W-Mo compound W3Mo (Fm-3m, No. 225) | r2SCAN meta-GGA | ΔHf 0.00 eV/atom
lanthanum antimonide La3Sb (Pm-3m, No. 221) | r2SCAN+rVV10 | ΔHf -0.75 eV/atom
francium titanium fluoride Fr3TiF6 (Immm, No. 71) | r2SCAN+U | ΔHf -3.27 eV/atom
barium yttrium copper oxide Ba4Y2Cu6O13 (Fmmm, No. 69) | r2SCAN+U | ΔHf -2.14 eV/atom
La-Pt-Al compound La3Pt4Al2 (C2/m, No. 12) | r2SCAN meta-GGA | ΔHf -1.19 eV/atom
Ba4Re2O9(BO3) (Cm, No. 8) | r2SCAN meta-GGA | ΔHf -2.61 eV/atom
ZrNiPtAl (F-43m) | r2SCAN meta-GGA | ΔHf -0.84 eV/atom
Mg3Ni2In2 (R-3m) | r2SCAN meta-GGA | ΔHf -0.18 eV/atom